Computed values

According to r2SCAN meta-GGA, ZrNiSi (space group C2/m) has a mean distance d_avg of the 16 nearest atoms from the Zr site of 3.008 Å.